{"formula": "Ca2Cu4As3P", "sg": "P-4m2", "xc": "r²SCAN", "real relative permittivity (n² − k²) at 633 nm": 6.2, "imaginary dielectric function ε_2(633 nm)": 4.3}
{"formula": "Y4Ga12Al", "sg": "Im-3m", "xc": "r²SCAN", "Y 4d PDOS at E_F (states/eV/Y atom)": 0.59, "Ga 4s PDOS at E_F (states/eV/Ga atom)": 0.077, "Ga 4p PDOS at E_F (states/eV/Ga atom)": 0.28, "Al 3p PDOS at E_F (states/eV/Al atom)": 0.057}
{"formula": "CaY2Cu4Ga2", "sg": "C2/m", "xc": "r²SCAN", "Ca 3d PDOS at E_F (states/eV/Ca atom)": 0.40, "Y 4d PDOS at E_F (states/eV/Y atom)": 1.03, "Cu 3d PDOS at E_F (states/eV/Cu atom)": 0.10, "Ga 4s PDOS at E_F (states/eV/Ga atom)": 0.024, "Ga 4p PDOS at E_F (states/eV/Ga atom)": 0.49}
{"formula": "La8PdIn2", "sg": "Immm", "xc": "r²SCAN", "ω_p [eV]": 2.33, "rms Fermi velocity ⟨v_F²⟩^(1/2) [×10⁵ m/s]": 2.54, "ρλ [×10⁻¹⁶ Ω m²]": 24.9, "lowest Drude plasma frequency [eV]": 2.05, "maximum plasma energy ħω_p [eV]": 2.77, "ρ_0λ along the best axis [×10⁻¹⁶ Ω m²]": 19.4}